{"formula": "monoclinic NiRh", "sg": "C2, no. 5", "xc": "DFT (r2SCAN)", "states at the Fermi level [per eV per atom]": 1.04}